CCSD(T)//ωB97X-D3(BJ) predicts that the gas-phase dissociative ionization e⁻ + SnMe2F2 → SnMe2F⁺ + F + 2 e⁻ (remark: not checked against measurements) has a 0 K thermochemical threshold energy of 12.37 eV.

ωB97M-V//ωB97X-D3(BJ) predicts that gaseous IrHCl3 (name: trichlorohydridoiridium) has a multiplicity of the electronic ground state of 2.